First-principles data

B2BaC2 (space group #127) / r2SCAN meta-GGA / permittivity at 633 nm (ε1) 3.3 / permittivity at 633 nm (ε2) 4.5
C5HfTa5 (space group #12) / r2SCAN meta-GGA / elastic constant (C46) 1.6 GPa
CuGaSr2 (space group #11) / r2SCAN meta-GGA / interband ε2 (0.5 eV) 61 / interband ε2 (0.75 eV) 46 / interband ε2 (1 eV) 23 / interband ε2 (1.25 eV) 16 / interband ε2 (1.5 eV) 13 / interband ε2 (2 eV) 10
NiZnZr (space group #189) / r2SCAN meta-GGA / volume 15.4 Å³ per atom
La8CoIr2 (space group C2/m) / r2SCAN meta-GGA / states at the Fermi level per eV per atom of its element (La 5d) 0.79 / states at the Fermi level per eV per atom of its element (La 4f) 0.081 / states at the Fermi level per eV per atom of its element (Co 3d) 0.42 / states at the Fermi level per eV per atom of its element (Ir 5d) 0.12
PdSe4Te2 (space group #65) / r2SCAN+rVV10 / bulk modulus 47 GPa
Ca2NiGe (space group R3m) / r2SCAN+rVV10 / mean Bader charge (Ca) 1.04 e / mean Bader charge (Ni) -0.90 e / mean Bader charge (Ge) -1.18 e
Tl3Tm (space group #221) / r2SCAN meta-GGA / states at the Fermi level per eV per atom of its element (Tm 5d) 0.69 / states at the Fermi level per eV per atom of its element (Tl 6s) 0.072 / states at the Fermi level per eV per atom of its element (Tl 6p) 0.30
LaNpO5 (space group #15) / r2SCAN shifted to the HSE06 gap with spin–orbit coupling / refractive index at long wavelengths 2.07 / electronic permittivity 4.30 / refractive index at 589 nm 2.16 / birefringence at long wavelengths 0.130 / birefringence at 589 nm 0.129 / onset of direct absorption at 1 per μm 2.93 eV
ordered La2Se2.5S0.5 (space group #71) / r2SCAN+rVV10 / hole mass (along c) 0.82 m_e / hole mass (along b) 0.93 m_e / hole mass (along a) 1.9 m_e
Ba3Bi2S7 (space group #12) / r2SCAN+rVV10 / electron effective mass 0.80 electron masses
ordered K2Mg0.5Zn0.5Sn (space group #12) / r2SCAN meta-GGA / formation energy -0.25 eV per atom
GdBrF2 (space group R-3m) / r2SCAN+rVV10 / hole mass (in the ab plane) 1.5 m_e
FePt4Rh5 (space group #123) / r2SCAN meta-GGA / bulk modulus 261 GPa
InMg2Tl (space group #166) / r2SCAN meta-GGA / field gradient Vzz (Mg) -0.41 ×10²¹ V/m² / field gradient's asymmetry (Mg) 0.00 / quadrupole coupling size (Mg) 1.96 MHz / highest NQR line (Mg) 0.587 MHz / field gradient Vzz (Tl) -36.9 ×10²¹ V/m² / field gradient's asymmetry (Tl) 0.00
EuF4Li (space group #88) / HSE06 hybrid DFT / calculated least direct gap 5.43 eV